Calculated properties

Crystal & Space group & Theory & Reciprocal of the direction-averaged inverse hole effective mass [mₑ] & Modulus of rigidity (Hill average) [GPa] & Isotropic Young's modulus in the Voigt–Reuss–Hill (VRH) scheme [GPa] & Elastic stiffness c11 [GPa] & Elastic stiffness c12 [GPa] \\
\hline
trigonal ordered In0.5Ga0.5Se & P-3m1, No. 164 & DFT-LDA & 0.115 & 16.15 & 41.07 & 83.13 & 25.21 \\